With ωB97X-D3(BJ), we obtain for gaseous TaBr3Cl2 a molecular dipole moment of 0.01 D.

With ωB97M-V without VV10//ωB97X-D3(BJ), we obtain for gaseous SbCl2(NHtBu) (name: (tert-butylamido)dichloroantimony) a molecular dipole moment of 3.49 D.

Calculations on gaseous W(HCOO)Br4 with ωB97X-V yield a molecular dipole moment of 1.68 D.

With ωB97M-V without VV10//ωB97X-D3(BJ), we obtain for gaseous Hf(OMe)4(SMe2) (name: (dimethyl sulfide)tetramethoxohafnium) a molecular dipole moment of 1.77 D.

Calculations on gaseous PtH(CH3)2I(CO)2 with ωB97X-D3(BJ) yield a molecular dipole moment of 4.32 D.

With ωB97X-D3(BJ), we obtain for gaseous W(BCl2O)ClF4 a molecular dipole moment of 1.62 D.

Calculations on gaseous Os(acac)3 (from the crystal with space group P21/c, 4 formula units per primitive cell, hypothetical packing copied from the Ru analogue, an ordered model of a disordered crystal) with rev-vdW-DF2 yield a molecular dipole moment of 0.32 D.

Calculations on gaseous Mo(C2H5)Br4I with ωB97X-D3(BJ) yield a molecular dipole moment of 4.03 D.

With ωB97X-D3(BJ), we obtain for gaseous Ru(CH3CH2O)Cp(CO)2 a molecular dipole moment of 3.71 D.

With rev-vdW-DF2, we obtain for gaseous Ga(C8H11N2)2(Me) (C8H11N2 has SMILES CC(C)N=Cc1ccc[n-]1) (from the crystal with space group P21/c, 8 formula units per primitive cell, hypothetical packing copied from the Al analogue) a molecular dipole moment of 1.06 D, a mean r(Ga–N) of 2.095 angstrom and a mean r(Ga–C) of 1.972 angstrom.

With ωB97X-D3(BJ), we obtain for gaseous Cu(CH3N(CH3)CH2CH(CH2)O)(dmap) (dmap: 1-dimethylamino-2-propoxide) (remark: a species has a lower, rearranged form) a molecular dipole moment of 2.84 D.

Calculations on gaseous NbPhF4 (name: tetrafluoro(phenyl)niobium) with ωB97M-V without VV10//ωB97X-D3(BJ) yield a molecular dipole moment of 2.99 D.

With ωB97M-V without VV10//ωB97X-D3(BJ), we obtain for gaseous BMe2(OPh) (name: dimethyl(phenoxy)borane) a molecular dipole moment of 1.02 D.

Calculations on gaseous V(C5H5)2F (from the crystal with space group P2/c, 4 formula units per primitive cell) with rev-vdW-DF2 yield a molecular dipole moment of 2.78 D, a lowest harmonic frequency of 19 cm⁻¹, a mean r(V–F) of 1.881 angstrom and a mean r(V–C) of 2.292 angstrom.